Relaxed structures from a DFT study of these cases:
- W on Ga's site with added H near the interface of amorphous SiO2 on amorphous InGaZnO4
- W on Ga's site near the interface of amorphous SiO2 on amorphous InGaZnO4

They can include metastable forms and reference structures, such as a clean host or a free molecule. Learned potentials proposed many of the starting structures, and made any amorphous part.

A periodic cell (Ga19HIn20O150Si35WZn20, charge +1, net moment 3 μB), relaxed in r2SCAN:
246
Lattice="11 0 0 0 11 0 0 0 26.3236" pbc="T T T"
O 6.874 4.556 0.041
Si 9.315 10.095 0.104
O 4.708 10.304 0.133
O 7.62 9.998 0.153
O 6.71 1.909 0.422
O 9.772 0.56 0.464
O 1.544 7.48 0.528
Zn 8.839 2.157 0.608
O 4.619 3.773 0.573
Zn 0.453 5.793 0.587
Ga 6.277 0.168 0.731
O 2.087 2.519 0.71
O 2.032 10.418 0.798
In 5.422 5.831 0.955
O 9.558 6.025 1.043
O 6.684 7.49 1.173
O 9.993 9.041 1.166
Zn 3.01 3.911 1.914
Ga 0.898 8.764 1.892
In 8.668 7.579 1.987
In 1.855 1.02 2.17
O 9.122 3.192 2.207
O 1.088 4.77 2.212
O 6.08 10.823 2.504
Zn 4.598 9.415 2.638
O 4.321 5.443 2.691
O 2.65 8.488 2.84
Ga 10.73 3.65 2.91
O 10.913 7.534 3.123
O 0.704 10.317 3.14
O 6.07 2.927 3.175
O 3.202 2.565 3.339
O 3.491 10.955 3.263
O 0.574 2.115 3.497
Zn 7.899 2.49 3.484
Zn 3.647 7.028 3.711
Ga 5.59 4.581 3.8
O 8.172 8.584 3.765
In 5.019 1.272 3.888
O 7.071 5.692 3.939
Zn 0.803 5.971 3.887
Zn 7.359 10.315 3.945
Ga 2.235 9.89 4.147
O 5.135 8.249 4.178
O 8.556 0.837 4.279
O 10.364 4.594 4.527
In 10.644 0.622 4.696
O 2.41 6.2 4.948
Zn 6.819 7.441 4.877
In 9.974 8.227 4.877
Ga 2.482 2.286 5.018
O 6.046 10.973 5.294
O 1.816 0.593 5.374
In 8.42 4.997 5.416
O 4.812 4.702 5.465
O 7.285 3.2 5.665
O 2.711 9.042 5.698
O 4.258 2.036 5.782
O 10.796 9.841 5.825
Zn 4.966 9.294 5.884
O 8.616 7.023 6.01
O 1.871 3.594 6.212
O 0.208 7.032 6.188
O 10.099 1.893 6.329
Zn 10.88 3.686 6.331
Ga 3.165 5.008 6.265
In 7.895 1.271 6.394
Ga 1.936 7.551 6.493
Ga 5.635 3.546 6.722
O 6.165 7.93 6.886
O 8.255 10.368 7.138
In 1.965 10.51 7.214
Ga 4.519 0.96 7.289
O 9.432 4.771 7.339
O 3.085 6.427 7.443
O 4.305 10.162 7.539
Ga 10.001 6.649 7.575
O 6.074 1.814 7.702
O 6.554 4.91 7.744
Zn 10.073 9.844 7.655
Ga 7.52 8.813 7.764
O 3.983 3.914 7.856
O 2.867 1.231 8.154
O 1.635 8.639 8.198
Zn 10.353 1.675 8.324
Zn 5.601 6.619 8.293
Ga 2.418 2.982 8.396
O 0.345 0.035 8.479
O 8.447 2.149 8.501
O 9.198 8.158 8.455
Ga 7.975 3.998 8.579
O 0.587 3.235 8.687
O 0.347 6.156 8.85
In 2.307 6.93 9.384
Ga 6.773 1.445 9.548
O 4.374 7.668 9.544
O 6.88 9.277 9.462
In 4.77 9.67 9.601
Zn 4.837 4.059 9.72
Ga 10.826 4.609 9.68
Zn 1.013 9.617 9.934
O 5.124 0.663 10.037
O 6.628 3.319 9.974
O 8.976 4.789 9.97
O 3.135 3.003 10.204
O 6.409 6.307 10.425
O 3.587 5.518 10.53
In 8.549 9.195 10.68
O 2.869 10.076 10.776
O 10.342 10.214 10.767
In 3.207 1.096 10.934
O 7.803 0.81 11.025
Ga 8.008 5.872 11.15
O 1.435 7.961 11.096
Ga 4.823 6.731 11.249
O 0.666 4.912 11.306
O 9.949 2.556 11.354
Zn 2.521 4.23 11.548
Ga 10.582 0.838 11.619
O 9.128 7.255 11.612
In 7.912 2.852 11.733
O 1.315 1.423 11.928
O 4.721 8.45 12.185
In 0.257 6.796 12.334
O 5.772 2.651 12.457
Zn 10.905 3.709 12.65
O 7.686 4.768 12.583
In 2.599 8.941 12.716
O 7.667 9.32 12.683
Zn 8.013 0.276 12.979
O 3.698 1.135 13.069
O 4.603 5.809 13.08
O 9.977 0.046 13.269
O 6.042 0.132 13.549
Si 5.197 1.534 13.485
O 2.525 4.198 13.452
O 2.199 6.893 13.455
Zn 8.676 7.83 13.538
W 5.819 9.169 13.544
O 10.329 5.41 13.612
O 10.541 8.379 13.632
O 8.253 2.082 13.84
In 6.01 4.355 13.761
Si 3.138 5.638 13.909
O 1.361 10.262 13.906
In 1.778 1.491 13.992
Si 10.784 9.9 14.113
O 10.923 2.566 14.195
O 6.738 7.775 14.504
O 3.958 9.254 14.519
O 5.322 2.46 14.838
Si 9.446 2.466 14.885
Si 9.822 5.352 15.139
O 8.726 6.581 15.344
O 9.082 3.956 15.445
O 6.394 5.263 15.502
O 3.486 5.641 15.499
O 10.174 9.978 15.621
H 5.661 2.191 15.716
Si 7.103 6.656 15.683
O 2.365 1.828 15.867
O 0.063 5.575 16.123
Si 4.001 9.638 16.114
O 9.571 1.484 16.157
O 5.27 10.648 16.242
O 7.775 10.686 16.585
Si 9.374 10.956 16.632
O 2.693 10.361 16.711
Si 3.602 5.102 17.026
O 4.363 8.371 17.023
O 4.354 3.681 17.079
O 6.771 7.278 17.124
Si 2.461 0.924 17.172
Si 6.396 0.157 17.28
O 6.175 1.785 17.328
O 2.11 4.955 17.646
Si 0.568 5.443 17.641
Si 5.34 7.431 17.9
Si 4.862 2.504 18.04
O 4.514 6.053 17.983
O 1.147 1.038 18.088
O 3.713 1.376 18.126
O 9.9 10.716 18.131
O 0.477 6.934 18.274
O 10.607 4.439 18.474
O 6.274 10.586 18.775
Si 10.875 0.684 18.997
O 10.002 2.006 19.321
O 5.754 8.071 19.332
O 5.328 3.063 19.473
O 2.513 8.016 19.608
Si 1.046 7.324 19.724
Si 10.328 3.514 19.777
Si 5.769 9.59 19.945
O 4.227 9.881 20.337
O 3.105 4.061 20.432
O 0.354 10.973 20.351
O 0.063 8.361 20.479
O 1.202 5.97 20.58
O 0.654 3.435 20.692
Si 4.673 3.851 20.719
O 9.104 4.095 20.684
O 5.299 5.334 20.902
Si 3.237 8.73 20.88
Si 1.729 4.546 21.109
Si 0.544 9.688 21.296
O 6.627 9.79 21.284
O 3.994 7.583 21.742
O 2.088 9.465 21.74
O 4.888 2.997 22.067
Si 5.005 6.377 22.108
Si 8.781 3.964 22.268
O 7.485 3.037 22.506
O 6.441 6.991 22.464
O 10.721 9.892 22.643
O 1.905 4.707 22.698
Si 6.669 10.368 22.823
O 6.004 0.84 22.909
O 8.864 8.055 22.859
Si 6.066 2.438 23.022
O 10.112 3.421 23.004
O 8.505 5.417 22.979
O 8.246 10.608 23.135
Si 7.835 6.88 23.235
O 4.368 5.525 23.354
Si 9.381 9.502 23.412
Si 2.908 5.035 23.912
O 5.999 9.372 23.879
O 5.77 2.917 24.54
Si 10.533 3.435 24.574
O 2.365 6.324 24.746
O 0.701 2.338 24.791
O 2.948 3.665 24.786
O 7.579 6.909 24.847
O 9.708 9.463 24.984
O 2.959 0.905 25.139
O 2.831 9.07 25.084
O 10.882 4.922 25.177
O 9.101 3.173 25.333
Si 2.201 2.349 25.419
In 8.701 5.275 25.689
Si 2.751 7.562 25.725
In 6.198 8.449 25.667
Si 3.12 10.459 25.913
Si 5.933 3.229 26.118
O 4.308 7.285 26.21

A periodic cell (Ga19HIn20O150Si35WZn20, charge +2), relaxed in r2SCAN:
246
Lattice="11 0 0 0 11 0 0 0 26.3236" pbc="T T T"
O 6.877 4.551 0.026
Si 9.326 10.098 0.108
O 4.731 10.289 0.112
O 7.63 9.976 0.166
O 6.72 1.9 0.432
O 9.766 0.559 0.498
O 1.554 7.475 0.519
Zn 8.846 2.161 0.605
O 4.635 3.758 0.593
Zn 0.452 5.791 0.573
Ga 6.287 0.158 0.727
O 2.138 2.499 0.732
O 2.071 10.405 0.819
In 5.406 5.815 0.929
O 9.55 6.031 1.006
O 6.625 7.504 1.174
O 10.009 9.038 1.164
In 8.628 7.587 1.888
Ga 0.933 8.748 1.87
Zn 3.026 3.878 1.951
In 1.901 1.003 2.193
O 9.098 3.244 2.186
O 1.099 4.747 2.189
O 6.083 10.791 2.499
O 4.337 5.423 2.696
Zn 4.641 9.379 2.657
O 2.755 8.46 2.817
Ga 10.736 3.626 2.867
O 0.008 7.502 3.09
O 6.055 2.861 3.189
O 0.75 10.255 3.155
O 3.531 10.939 3.317
O 0.516 2.052 3.386
Zn 7.904 2.486 3.447
O 3.194 2.551 3.425
Zn 3.704 7.005 3.743
O 8.191 8.546 3.687
Ga 5.596 4.532 3.785
Zn 7.445 10.296 3.844
O 7.064 5.645 3.917
Zn 0.863 5.931 3.859
In 5.061 1.216 3.978
Ga 2.282 9.828 4.125
O 8.584 0.84 4.228
O 5.176 8.24 4.26
O 10.415 4.552 4.511
In 10.664 0.619 4.662
In 9.999 8.181 4.786
Zn 6.871 7.413 4.858
O 2.449 6.159 4.952
Ga 2.568 2.225 5.13
O 6.219 10.921 5.29
O 1.766 0.582 5.408
In 8.46 4.951 5.356
O 4.821 4.612 5.458
O 7.335 3.181 5.629
O 2.668 9.027 5.701
O 10.509 9.868 5.786
O 4.279 1.9 5.891
O 8.628 6.968 5.893
Zn 5.086 9.327 5.932
O 0.221 7.033 6.136
In 7.914 1.214 6.335
O 10.095 1.879 6.316
O 1.907 3.559 6.286
Zn 10.9 3.661 6.311
Ga 3.203 4.988 6.279
Ga 1.944 7.522 6.492
Ga 5.699 3.532 6.726
O 6.227 7.96 6.981
In 2.033 10.501 7.227
O 9.463 4.766 7.314
O 3.093 6.407 7.445
Ga 10.007 6.644 7.506
O 4.306 10.171 7.531
Ga 4.565 0.997 7.58
O 6.179 1.859 7.639
O 8.139 10.557 7.607
O 6.591 4.908 7.743
Zn 10.029 9.864 7.659
O 4.037 3.903 7.881
Ga 7.532 8.838 7.917
O 1.647 8.626 8.178
O 2.83 1.244 8.255
Zn 10.398 1.665 8.301
Zn 5.654 6.61 8.349
O 9.229 8.142 8.344
O 0.366 0.01 8.441
Ga 2.429 3.03 8.4
O 8.532 2.191 8.556
Ga 8.01 4.012 8.583
O 0.599 3.238 8.73
O 0.362 6.164 8.796
In 2.302 6.937 9.377
Ga 6.919 1.403 9.456
Ga 10.808 4.648 9.642
O 4.372 7.643 9.557
In 4.774 9.629 9.607
O 5.155 0.682 9.733
O 6.855 9.05 9.658
Zn 4.886 4.09 9.758
Zn 0.976 9.611 9.892
O 6.664 3.259 9.966
O 8.967 4.877 9.952
O 3.188 3.032 10.214
O 6.291 6.117 10.448
O 3.497 5.541 10.554
O 2.893 10.09 10.689
In 3.165 1.1 10.832
O 10.333 10.258 10.755
In 8.459 9.425 10.879
O 7.759 0.66 11.059
O 1.406 7.999 11.065
Ga 7.959 5.899 11.161
O 0.611 4.925 11.295
Ga 4.756 6.719 11.291
O 9.868 2.55 11.361
Zn 2.456 4.213 11.537
Ga 10.587 0.869 11.624
O 9.027 7.329 11.637
In 7.855 2.808 11.725
O 1.3 1.5 11.87
O 4.662 8.415 12.241
In 0.257 6.821 12.303
O 5.782 2.582 12.431
Zn 10.787 3.76 12.62
O 7.673 4.741 12.574
In 2.572 8.965 12.708
O 3.662 1.124 12.977
O 7.724 9.351 12.979
O 4.556 5.702 13.071
Zn 8.015 0.318 13.194
O 9.979 0.083 13.263
Si 5.151 1.478 13.437
O 2.162 6.805 13.411
O 5.967 0.049 13.486
O 2.476 4.1 13.455
O 10.281 5.478 13.602
Zn 8.784 7.807 13.577
O 10.618 8.434 13.614
W 5.829 9.094 13.624
In 5.994 4.296 13.746
In 1.796 1.648 13.943
O 8.206 2.122 13.902
Si 3.088 5.559 13.897
O 1.379 10.366 13.889
Si 10.822 9.961 14.114
O 10.88 2.625 14.165
O 6.415 7.626 14.537
O 4.017 9.312 14.465
O 5.258 2.394 14.797
Si 9.436 2.517 14.913
Si 9.779 5.409 15.129
O 8.614 6.626 15.245
O 9.07 4.008 15.462
O 6.395 5.13 15.522
O 3.446 5.609 15.48
O 10.178 10.017 15.61
H 5.581 2.144 15.687
Si 7.009 6.561 15.693
O 2.341 1.877 15.848
O 10.97 5.703 16.144
Si 4.035 9.698 16.089
O 9.596 1.524 16.168
O 5.271 10.729 16.247
O 2.704 10.398 16.648
O 7.782 10.741 16.562
Si 9.387 10.991 16.635
Si 3.54 5.103 17.021
O 4.384 8.403 16.956
Si 2.456 0.955 17.14
O 4.329 3.706 17.088
O 6.723 7.203 17.124
Si 6.411 0.211 17.283
O 6.18 1.835 17.324
O 2.036 4.944 17.604
Si 0.516 5.497 17.648
Si 5.29 7.444 17.89
Si 4.856 2.53 18.041
O 4.414 6.097 17.97
O 1.149 1.038 18.068
O 3.711 1.394 18.098
O 9.896 10.74 18.133
O 0.496 6.979 18.294
O 10.545 4.501 18.475
O 6.294 10.615 18.766
Si 10.88 0.711 18.994
O 10.006 2.04 19.295
O 5.728 8.104 19.299
O 5.326 3.079 19.474
O 2.536 8.056 19.623
Si 1.074 7.359 19.744
Si 10.304 3.549 19.77
Si 5.777 9.618 19.933
O 4.244 9.925 20.342
O 0.353 0.009 20.353
O 3.099 4.051 20.419
O 0.086 8.39 20.497
O 1.238 5.999 20.59
O 0.64 3.473 20.667
Si 4.667 3.867 20.719
O 9.09 4.11 20.703
O 5.269 5.362 20.889
Si 3.256 8.777 20.896
Si 1.732 4.557 21.102
Si 0.556 9.726 21.303
O 6.648 9.788 21.267
O 2.103 9.516 21.748
O 4.019 7.63 21.758
O 4.898 3.023 22.07
Si 5.004 6.398 22.108
Si 8.79 3.965 22.29
O 7.492 3.044 22.532
O 6.46 6.975 22.458
O 10.725 9.92 22.646
O 1.911 4.684 22.694
Si 6.672 10.371 22.806
O 6.003 0.843 22.881
O 8.878 8.058 22.872
Si 6.067 2.438 23.021
O 10.129 3.413 23.006
O 8.522 5.414 23.033
O 8.245 10.611 23.14
Si 7.844 6.889 23.247
O 4.363 5.543 23.352
Si 9.389 9.514 23.413
Si 2.907 5.036 23.905
O 5.992 9.373 23.856
O 5.762 2.893 24.547
Si 10.551 3.422 24.577
O 2.344 6.328 24.724
O 0.719 2.333 24.82
O 2.956 3.677 24.802
O 7.573 6.927 24.859
O 9.724 9.482 24.985
O 2.975 0.903 25.147
O 2.832 9.072 25.079
O 10.891 4.912 25.178
O 9.112 3.159 25.326
Si 2.226 2.35 25.434
In 8.703 5.259 25.647
In 6.169 8.455 25.644
Si 2.748 7.558 25.702
Si 3.137 10.455 25.91
Si 5.942 3.215 26.119
O 4.303 7.266 26.177

A periodic cell (Ga19HIn20O150Si35WZn20, charge +4), relaxed in HSE06:
246
Lattice="11 0 0 0 11 0 0 0 26.3236" pbc="T T T"
O 6.861 4.564 0.044
Si 9.278 10.142 0.107
O 7.584 10.011 0.214
O 6.656 1.927 0.412
O 4.57 10.348 0.368
O 9.724 0.591 0.515
Zn 0.45 5.829 0.542
O 1.555 7.501 0.543
Zn 8.791 2.196 0.614
O 4.601 3.816 0.576
O 2.044 2.555 0.714
Ga 6.242 0.194 0.75
O 1.879 10.425 0.781
In 5.423 5.841 0.919
O 9.563 6.025 1.077
O 9.982 9.078 1.15
O 6.759 7.441 1.156
Ga 0.856 8.863 1.819
Zn 2.993 3.94 1.884
In 8.717 7.613 1.992
In 1.726 1.074 2.119
O 1.061 4.826 2.233
O 9.122 3.145 2.272
Zn 4.45 9.568 2.427
O 6.07 10.95 2.553
O 4.353 5.51 2.684
O 2.51 8.586 2.833
Ga 10.693 3.732 2.927
O 10.814 7.619 3.143
O 0.633 10.44 3.137
O 3.384 0.078 3.175
O 6.078 2.998 3.23
O 3.227 2.698 3.379
O 0.597 2.222 3.559
Zn 7.893 2.551 3.588
Zn 3.551 7.1 3.551
In 4.94 1.366 3.795
Ga 5.568 4.639 3.812
Zn 0.754 6.062 3.841
O 8.121 8.622 3.802
O 5.022 8.356 3.944
O 7.081 5.717 4.028
Zn 7.268 10.385 4.007
Ga 2.178 9.995 4.121
O 8.507 0.855 4.401
O 10.274 4.706 4.532
Zn 6.637 7.506 4.598
In 10.641 0.681 4.659
O 2.396 6.285 4.911
In 9.93 8.295 4.9
Ga 2.48 2.353 5.009
O 5.739 10.997 5.323
O 1.882 0.651 5.394
O 4.855 4.817 5.508
In 8.339 5.115 5.57
O 7.343 3.218 5.708
O 2.705 9.115 5.654
O 4.339 2.194 5.788
Zn 4.829 9.219 5.752
O 10.829 9.898 5.756
O 1.91 3.676 6.196
Zn 10.912 3.771 6.201
Ga 3.16 5.07 6.17
O 0.24 7.113 6.179
O 8.633 7.18 6.243
O 10.219 1.945 6.319
Ga 1.977 7.61 6.434
In 8.068 1.336 6.486
Ga 5.633 3.53 6.697
O 6.094 7.88 6.652
Ga 4.763 0.802 6.965
O 8.254 10.286 6.987
In 2.09 10.588 7.229
O 9.523 4.809 7.34
O 3.209 6.495 7.38
Ga 7.638 8.594 7.458
O 4.314 10.095 7.511
Ga 10.115 6.688 7.595
Zn 10.103 9.95 7.557
O 6.206 1.665 7.705
O 6.639 4.855 7.724
O 4.102 4 7.937
Zn 5.309 6.566 7.909
O 3.091 1.244 8.123
O 1.735 8.659 8.183
Zn 10.564 1.767 8.298
O 0.43 0.045 8.442
O 8.615 2.111 8.488
Ga 2.626 2.969 8.463
O 9.377 8.236 8.459
Ga 8.053 3.928 8.574
O 0.788 3.244 8.803
O 0.44 6.154 8.835
O 6.95 9.038 9.211
In 2.336 6.977 9.357
Ga 6.812 1.291 9.529
In 4.909 9.583 9.457
O 4.47 7.6 9.576
Zn 5.066 4.071 9.742
Ga 10.89 4.627 9.66
Zn 1.01 9.584 9.844
O 9.022 4.816 9.931
O 6.785 3.124 9.965
O 5.233 0.482 10.129
O 3.352 2.991 10.294
In 8.657 9.09 10.335
O 6.171 5.713 10.492
O 3.308 5.645 10.639
O 10.358 10.146 10.696
O 2.967 9.993 10.773
In 3.312 1.034 10.887
O 7.846 0.556 11.02
Ga 7.891 5.724 11.116
O 1.364 7.952 11.108
Ga 4.767 6.586 11.227
O 9.934 2.437 11.33
O 0.624 4.856 11.347
Ga 10.602 0.741 11.587
Zn 2.511 4.154 11.569
O 8.617 7.346 11.551
In 7.92 2.661 11.735
O 1.36 1.248 11.876
O 5.081 8.379 12.261
O 5.819 2.514 12.464
In 0.579 6.647 12.502
Zn 10.75 3.692 12.612
O 7.77 4.599 12.572
In 2.489 9.042 12.571
Zn 8.04 0.134 13.012
O 3.674 1.109 13.051
O 4.696 5.721 13.068
O 10.005 10.907 13.214
O 7.578 9.209 13.415
Si 5.177 1.437 13.492
O 2.443 4.392 13.463
O 2.451 7.068 13.461
Zn 8.799 7.638 13.466
O 5.94 10.979 13.525
O 10.274 5.467 13.6
O 10.614 8.281 13.563
In 6.087 4.224 13.745
W 5.778 9.046 13.743
O 8.268 1.938 13.841
Si 3.26 5.699 13.933
O 1.379 10.177 13.941
In 1.741 1.409 13.966
O 10.914 2.519 14.108
Si 10.79 9.794 14.114
O 4.136 9.329 14.646
O 5.344 2.346 14.837
O 6.188 7.601 14.756
Si 9.466 2.39 14.858
Si 9.725 5.343 15.12
O 8.522 6.543 15.178
O 9.073 3.898 15.358
O 6.386 5.053 15.53
O 3.567 5.722 15.514
O 10.141 9.886 15.592
H 5.654 2.106 15.735
O 2.353 1.76 15.814
Si 6.96 6.487 15.764
O 9.679 1.418 16.11
O 10.867 5.686 16.161
Si 4.083 9.677 16.306
O 5.377 10.634 16.336
Si 9.438 10.912 16.648
O 7.832 10.734 16.685
O 2.738 10.368 16.776
Si 3.558 5.13 17.04
O 4.303 3.705 17.064
O 4.433 8.353 17.091
Si 2.474 0.954 17.182
O 6.754 7.07 17.227
Si 6.469 0.213 17.397
O 6.188 1.829 17.357
O 2.023 5.001 17.517
Si 0.486 5.494 17.649
Si 4.861 2.562 18.044
Si 5.343 7.374 18.015
O 1.186 1.087 18.106
O 3.741 1.407 18.095
O 4.429 6.053 18.058
O 10.023 10.678 18.112
O 0.438 6.967 18.304
O 10.577 4.445 18.464
O 6.31 10.628 18.872
Si 10.92 0.695 19.011
O 10.012 1.999 19.282
O 5.803 8.087 19.379
O 5.3 3.144 19.464
O 2.476 8.019 19.643
Si 10.315 3.506 19.766
Si 1.002 7.348 19.764
Si 5.76 9.606 20.009
O 4.199 9.874 20.304
O 0.383 0.004 20.37
O 3.083 4.133 20.441
O 0.04 8.401 20.514
O 1.136 5.983 20.597
O 0.641 3.447 20.682
Si 4.648 3.909 20.728
O 9.076 4.053 20.657
O 5.296 5.38 20.925
Si 3.21 8.746 20.9
Si 1.693 4.571 21.123
Si 0.538 9.722 21.327
O 6.556 9.786 21.377
O 3.987 7.617 21.762
O 2.079 9.487 21.77
O 4.864 3.027 22.052
Si 4.988 6.41 22.136
Si 8.757 3.974 22.241
O 7.453 3.072 22.517
O 6.405 7.036 22.542
O 1.872 4.731 22.712
O 10.704 9.947 22.663
O 5.965 0.881 22.933
O 8.508 5.457 22.878
O 8.841 8.107 22.854
Si 6.633 10.417 22.887
Si 6.034 2.477 23.017
O 10.073 3.434 23.005
O 8.216 10.655 23.147
Si 7.853 6.894 23.201
O 4.337 5.542 23.359
Si 9.354 9.552 23.407
Si 2.886 5.046 23.915
O 5.977 9.48 24.011
O 5.729 2.962 24.533
Si 10.503 3.458 24.565
O 0.664 2.358 24.801
O 2.919 3.672 24.789
O 2.378 6.322 24.793
O 7.642 6.893 24.828
O 9.646 9.511 24.99
O 2.836 9.089 25.12
O 2.92 0.915 25.191
O 10.851 4.945 25.168
Si 2.163 2.369 25.414
O 9.086 3.209 25.354
In 8.7 5.288 25.721
Si 2.767 7.576 25.742
In 6.311 8.395 25.654
Si 3.043 10.473 25.959
Si 5.903 3.253 26.102
O 4.329 7.327 26.243

A periodic cell (Ga19HIn20O150Si35WZn20, charge +3, net moment 1 μB), relaxed in HSE06:
246
Lattice="11 0 0 0 11 0 0 0 26.3236" pbc="T T T"
O 6.853 4.55 0.051
Si 9.271 10.106 0.111
O 7.576 9.99 0.206
O 4.602 10.323 0.309
O 6.659 1.909 0.432
O 9.718 0.563 0.489
O 1.548 7.486 0.55
Zn 8.805 2.171 0.572
O 4.598 3.79 0.571
Zn 0.427 5.823 0.571
O 2.042 2.528 0.71
Ga 6.237 0.17 0.755
O 1.917 10.409 0.804
In 5.409 5.825 0.933
O 9.536 6.04 1.072
O 6.714 7.449 1.148
O 9.971 9.056 1.164
Zn 2.989 3.915 1.885
Ga 0.872 8.813 1.864
In 8.665 7.614 1.99
In 1.766 1.042 2.147
O 9.112 3.172 2.21
O 1.058 4.793 2.226
Zn 4.512 9.488 2.536
O 6.068 10.904 2.557
O 4.34 5.469 2.692
O 2.589 8.533 2.848
Ga 10.701 3.679 2.906
O 10.873 7.573 3.135
O 3.421 0.01 3.21
O 6.072 2.971 3.246
O 0.65 10.358 3.156
O 3.163 2.6 3.331
O 0.526 2.134 3.498
Zn 7.886 2.474 3.462
Zn 3.61 7.059 3.648
In 4.942 1.332 3.812
Ga 5.586 4.631 3.824
O 8.147 8.641 3.781
Zn 0.79 6.008 3.866
O 7.083 5.715 3.968
Zn 7.266 10.365 4.041
O 5.103 8.287 4.076
Ga 2.197 9.943 4.132
O 8.484 0.871 4.395
O 10.327 4.624 4.529
In 10.621 0.652 4.694
Zn 6.784 7.482 4.785
In 9.96 8.263 4.874
Ga 2.476 2.316 5.013
O 2.4 6.258 4.956
O 5.779 -0.001 5.35
O 1.823 0.623 5.372
In 8.422 5.05 5.431
O 4.839 4.802 5.499
O 4.3 2.16 5.736
O 2.696 9.093 5.683
O 7.295 3.28 5.777
Zn 4.858 9.216 5.824
O 10.765 9.88 5.805
O 8.648 7.062 6.04
O 1.858 3.656 6.131
Ga 3.154 5.03 6.236
O 0.227 7.098 6.2
Zn 10.889 3.726 6.303
O 10.144 1.921 6.351
In 7.993 1.388 6.492
Ga 1.961 7.588 6.478
Ga 5.594 3.548 6.723
O 6.17 7.939 6.801
Ga 4.692 0.822 6.997
O 8.217 10.389 7.079
In 2.007 10.55 7.223
O 9.424 4.814 7.359
O 3.208 6.496 7.411
O 4.334 10.098 7.546
Ga 10.021 6.685 7.563
Zn 10.05 9.918 7.619
O 6.095 1.767 7.72
Ga 7.515 8.813 7.709
O 3.936 3.951 7.831
O 6.431 4.886 7.888
O 3.012 1.215 8.004
Zn 5.339 6.636 8.033
O 1.694 8.656 8.195
Zn 10.417 1.724 8.357
Ga 2.501 2.899 8.411
O 9.208 8.196 8.45
O 0.37 0.045 8.475
O 8.489 2.181 8.524
Ga 7.959 4.019 8.607
O 0.674 3.243 8.684
O 0.402 6.17 8.815
In 2.355 6.949 9.368
O 6.917 9.279 9.422
Ga 6.743 1.424 9.572
Zn 4.904 4.084 9.64
Ga 10.877 4.626 9.638
O 4.417 7.677 9.573
In 4.803 9.674 9.565
Zn 1.025 9.599 9.914
O 6.664 3.283 10.014
O 9.029 4.769 9.975
O 5.163 0.599 10.152
O 3.208 2.943 10.204
O 3.646 5.516 10.483
O 6.521 6.373 10.571
In 8.591 9.055 10.585
O 10.325 10.159 10.735
O 2.894 10.059 10.793
O 7.812 0.767 11.028
In 3.276 1.071 11.005
O 1.469 7.936 11.08
Ga 8.082 5.804 11.206
Ga 4.891 6.71 11.24
O 9.998 2.473 11.345
O 0.708 4.887 11.278
Zn 2.584 4.226 11.499
Ga 10.624 0.762 11.625
O 9.201 7.225 11.603
In 7.971 2.775 11.735
O 1.359 1.333 11.954
In 0.358 6.748 12.343
O 4.792 8.448 12.254
O 5.816 2.57 12.486
Zn 10.953 3.665 12.614
O 7.758 4.666 12.604
In 2.628 8.939 12.667
O 7.606 9.184 12.738
Zn 8.061 0.189 12.94
O 3.733 1.091 13.126
O 4.662 5.768 13.054
O 10.013 10.938 13.246
O 2.551 4.225 13.403
O 2.295 6.915 13.418
Si 5.236 1.479 13.526
Zn 8.793 7.791 13.498
O 6.049 0.03 13.555
O 10.374 5.393 13.587
W 5.835 9.12 13.648
In 6.046 4.289 13.73
O 10.63 8.322 13.653
O 8.3 1.983 13.821
Si 3.199 5.633 13.885
O 1.412 10.204 13.921
In 1.788 1.428 14.021
Si 10.837 9.843 14.139
O 10.947 2.525 14.159
O 4.069 9.291 14.533
O 6.443 7.765 14.679
O 5.402 2.39 14.867
Si 9.476 2.423 14.86
Si 9.791 5.34 15.084
O 8.615 6.569 15.146
O 9.084 3.928 15.37
O 6.383 5.178 15.48
O 3.519 5.64 15.472
O 10.185 9.949 15.621
Si 7.05 6.568 15.715
H 5.711 2.149 15.765
O 2.346 1.776 15.884
O 9.629 1.462 16.138
O 10.919 5.67 16.15
Si 4.072 9.65 16.172
O 5.336 10.653 16.267
O 7.809 10.714 16.619
Si 9.413 10.947 16.646
O 2.747 10.338 16.728
Si 3.57 5.106 17.01
O 4.46 8.344 16.988
O 4.309 3.678 17.078
Si 2.482 0.899 17.204
O 6.806 7.138 17.181
Si 6.439 0.184 17.333
O 6.182 1.806 17.351
O 2.051 4.997 17.552
Si 0.511 5.486 17.64
Si 5.362 7.388 17.933
O 4.473 6.051 17.981
O 1.192 0.979 18.138
O 3.74 1.366 18.125
Si 4.855 2.525 18.051
O 9.944 10.697 18.132
O 0.445 6.959 18.297
O 10.59 4.45 18.464
O 6.3 10.593 18.81
Si 10.892 0.671 19.022
O 10.026 2.006 19.276
O 5.777 8.073 19.33
O 5.305 3.104 19.472
O 2.483 8.024 19.62
Si 1.019 7.338 19.75
Si 10.321 3.51 19.759
Si 5.764 9.588 19.963
O 4.213 9.871 20.3
O 0.311 10.986 20.401
O 3.086 4.086 20.453
O 0.05 8.374 20.515
O 1.176 5.976 20.586
O 0.638 3.446 20.685
Si 4.653 3.877 20.73
O 9.079 4.055 20.654
O 5.282 5.357 20.914
Si 3.218 8.743 20.879
Si 1.702 4.558 21.122
Si 0.533 9.697 21.332
O 6.58 9.774 21.324
O 3.98 7.604 21.743
O 2.087 9.492 21.745
O 4.88 3.01 22.063
Si 4.976 6.394 22.119
Si 8.762 3.962 22.238
O 7.471 3.041 22.511
O 6.399 7.013 22.513
O 1.865 4.721 22.712
O 10.727 9.881 22.693
Si 6.653 10.386 22.844
O 5.987 0.853 22.912
O 8.489 5.433 22.891
O 8.836 8.07 22.852
Si 6.053 2.448 23.017
O 10.088 3.439 22.995
O 8.236 10.621 23.115
Si 7.831 6.872 23.204
O 4.327 5.534 23.351
Si 9.357 9.509 23.41
Si 2.879 5.034 23.915
O 5.997 9.435 23.956
O 5.753 2.923 24.538
Si 10.503 3.46 24.56
O 0.66 2.357 24.798
O 2.918 3.657 24.784
O 2.363 6.31 24.788
O 7.603 6.877 24.825
O 9.629 9.466 24.995
O 2.824 9.073 25.122
O 2.912 0.897 25.182
O 10.839 4.942 25.181
O 9.073 3.204 25.325
Si 2.16 2.352 25.416
In 6.262 8.398 25.646
In 8.685 5.282 25.722
Si 2.753 7.56 25.744
Si 3.056 10.458 25.96
Si 5.906 3.232 26.109
O 4.316 7.298 26.227
